crystal & symmetry & system & functional & remark & result \\
\hline
orthorhombic ordered YSc$_{1.5}$In$_{1.5}$N$_4$ & Cmm2 & - & HSE06 & - & calculated widest gap near the Fermi level 2.421 eV; calculated gap between filled and empty levels 2.421 eV \\
BaNbO3 & P63/mmc & Sb substituting for Nb, 1 in 8 & M08-SO & doubtful & calculated widest gap near the Fermi level 3.698 eV \\